DFT results

| formula | space group | functional | result |
|---|---|---|---|
| samarium vanadate | I4$_{1}$/amd | r²SCAN | bulk over shear modulus 2.84; longitudinal sound speed 6.14 km/s; transverse sound speed 3.00 km/s; mean sound speed 3.37 km/s; Debye temperature 417 K; minimum lattice thermal conductivity 1.2 W/(m K) |
| Y2RuRhGa | Imm2 | r²SCAN | electrons per atom (filled shells, Y 4d) 1.9; band centre from the Fermi level (filled shells, Y 4d) -2.28 eV; electrons per atom (filled shells, Ru 4d) 7.5; band centre from the Fermi level (filled shells, Ru 4d) -1.89 eV; electrons per atom (filled shells, Rh 4d) 8.4; band centre from the Fermi level (filled shells, Rh 4d) -2.45 eV |
| TcICl3 | Cc | HSE06 | calculated least direct gap 1.93 eV |
| LaMgPtAu | R3m | r²SCAN | interband ε2 (0.5 eV) 61; interband ε2 (0.75 eV) 39; interband ε2 (1 eV) 27; interband ε2 (1.25 eV) 24; interband ε2 (1.5 eV) 16; interband ε2 (2 eV) 14 |
| Ag$_{2}$AuGa | Pnma | r²SCAN | plasma frequency 5.74 eV; rms Fermi velocity 9.75 ×10⁵ m/s; resistivity times mean free path 15.4 ×10⁻¹⁶ Ω m²; lowest plasma frequency 5.34 eV; highest plasma frequency 6.12 eV; resistivity times mean free path along best axis 13.1 ×10⁻¹⁶ Ω m² |
| C$_{12}$H$_{19}$NNiSi | P$\bar{1}$ | r2SCAN+rVV10 | mean Bader charge (N) -1.51 e; mean Bader charge (H) 0.03 e; mean Bader charge (Ni) 0.21 e; mean Bader charge (Si) 2.46 e; mean Bader charge (C) -0.14 e |
| In$_{4}$Bi | P$\bar{3}$m1 | r2SCAN+rVV10 | states at Fermi level with spin-orbit coupling 0.47 per eV per atom |
| Cs$_{5}$PTe | P4/mmm | r2SCAN+rVV10 shifted to the HSE06 gap | calculated onset above band gap 0.68 eV; onset of direct absorption at 10 per μm 2.14 eV; direct absorption at 589 nm 6.0 per μm; efficiency of an ideal solar cell 0.5 μm thick by direct absorption 12.9 % |